First-principles data

1T-SnSe2 [P-3m1], +3.38% shear strain between [11-20] and [0001]
functional: CHGNet 0.3.0+D3(BJ) (machine-learned potential)
remark: doubtful: it relaxed to a cell whose proportions differ from the given one's by over 8%
ΔE vs. the undeformed cell: 0.337 meV atom⁻¹
shear stress component: 0.145 GPa

BeS (beryllium sulphide) [P4$_{2}$/mnm, tetragonal], +0.5% uniaxial strain along [001]
functional: PBEsol
ΔE vs. the undeformed cell: 0.148 meV atom⁻¹
uniaxial stress (tension positive): 0.815 GPa

Cd$_{3}$ZnS$_{3}$Te [P3m1, trigonal], -1.5% biaxial strain in the (0001) plane
functional: r²SCAN
ΔE vs. the undeformed cell: 3.332 meV atom⁻¹
average in-plane stress (tensile positive): -1.386 GPa

Al4CO4 [Cmc21], -1% uniaxial strain along [010]
functional: PET-MAD-S 1.6 (machine-learned potential)
ΔE vs. the undeformed cell: 0.488 meV atom⁻¹
uniaxial stress (tension positive): -1.249 GPa